Calculated properties

[LAK on r2SCAN geometries] a-InGaZnO4 cooled at a rate of 270 × 10¹² K/s, In atom (bonded to 6 O at 2.02 to 2.30 Å), quenched sample no. 3, free of defects (remark: such values missed their lab check, which had only other elements; a learned potential made the glass; the sign means little, as η is near 1): quadrupole coupling C_Q of ¹¹⁵In = 283 MHz